DFT results

We ran rev-vdW-DF2 on the point defect Vac_Se[0] (site 6 of 10) in Nb4WSe10 (No. 8) (45-site supercell) and found that its N(E) within ~0.4 eV of EF is 0.605 states/eV per atom.
We ran LDA on the point defect Sn_Fe[0] (next to 8 Fe and 3 Sn) in Fe5Sn (No. 164) (36-site supercell) and found that its N(E) within ~0.4 eV of EF is 0.909 states/eV per atom, its near-EF spin polarization is -17.13 % and its maximum local spin moment is 2.371 Bohr magnetons.
When a neutral Bi-on-Sn antisite in LaSnBi2 (P4/mmm) (32-atom cell) is calculated with PBEsol, the N(E) within ~0.4 eV of EF is 0.615 states/eV per atom.
We ran r2SCAN on Sn substituting for Co in Co8PdS8 (I4/mmm) (1 in 16) and found that its N(E) within ~0.4 eV of EF is 0.624 states/eV per atom.